{"formula": "hexagonal Ti₂PtAuIn₂", "sg": "#187", "xc": "DFT-r2SCAN", "formation energy per atom [eV/atom]": -0.49}
{"formula": "Cd2Br3Cl3", "sg": "C2", "xc": "WC", "remark": "doubtful: it includes the strain energy of another functional's geometry", "formation energy per atom [eV/atom]": -0.78}
{"formula": "cubic ZnPd₃Cu₄", "sg": "#229", "xc": "DFT-r2SCAN", "formation energy per atom [eV/atom]": -0.16}
{"formula": "tetragonal Au₂In", "sg": "#139", "xc": "DFT-HSE06", "remark": "doubtful: it includes the strain energy of another functional's geometry", "formation energy per atom [eV/atom]": -0.16}
{"formula": "orthorhombic CuSb₂", "sg": "#58", "xc": "DFT-r2SCAN", "formation energy per atom [eV/atom]": 0.09}
{"formula": "RbCuC2", "sg": "P42/mmc", "xc": "MS2", "formation energy per atom [eV/atom]": 0.36}
{"formula": "rhombohedral Ag₃NbSeTe₃", "sg": "#160", "xc": "DFT-r2SCAN", "formation energy per atom [eV/atom]": -0.36}
{"formula": "tetragonal Ti₂Nb₄NiRu₅", "sg": "#139", "xc": "DFT-PBEsol", "formation energy per atom [eV/atom]": -0.36}